Computed values

Crystal & Symmetry & System & Theory & Result \\
\hline
Zr3Te & P4/mmm & Se substituting for Te, 1 in 8 & r2SCAN+SOC & average DOS within approximately ±0.4 eV of the Fermi level 0.832 states/eV per atom \\
Sc$_{5}$O$_{2}$ & P-1 & v$_{O}^{0}$ defect, 28 atoms/cell & MS-B86bl & average DOS within approximately ±0.4 eV of the Fermi level 1.049 states/eV per atom \\
Fe$_{4}$PtPd & F-43m & Mn$_{Fe}$ defect, on 1 of 16 sublattice sites & HSE12 & average DOS within approximately ±0.4 eV of the Fermi level 0.279 states/eV per atom; degree of spin polarisation around E$_{F}$ -29.35 %; net spin magnetic moment per cell 50.25 Bohr magnetons; max. atomic spin moment m$_{s}$ 3.809 Bohr magnetons \\
ScV2B6 & P6/mmm & - & LDA & average DOS within approximately ±0.4 eV of the Fermi level 0.328 states/eV per atom \\
Sc$_{4}$CSe$_{3}$ & Cmmm & vanadium at the scandium position (12-fold site), on 1 of 16 sublattice sites & r²SCAN & average DOS within approximately ±0.4 eV of the Fermi level 0.348 states/eV per atom; degree of spin polarisation around E$_{F}$ -0.09 %; net spin magnetic moment per cell 1.965 Bohr magnetons; max. atomic spin moment m$_{s}$ 1.965 Bohr magnetons \\
InAl$_{3}$B$_{4}$As$_{8}$ & Cm & v$_{As}^{0}$ defect (site 1 of 8), 48 atoms/cell & LDA & average DOS within approximately ±0.4 eV of the Fermi level 0.108 states/eV per atom \\
BaLaZrTiN$_{5}$ & I4/mmm & - & r2SCAN+rVV10 & average DOS within approximately ±0.4 eV of the Fermi level 0.526 states/eV per atom \\
vanadium monoboride (VB) & Pnma & Va$_{B}^{0}$ defect, 32 atoms/cell & PBEsol & average DOS within approximately ±0.4 eV of the Fermi level 0.403 states/eV per atom \\